Calculated properties

## TmPt4Al in I4/mmm, element: Al
r2SCAN results
mean screening shift of Al 2p3/2: 0.56 eV